Computed values

formula  symmetry  case  functional  calculated band gap [eV]
Hg₆SSe₄Te  P3m1, no. 156  in the Cd₆SSe₄Te lattice  HSE03  0.00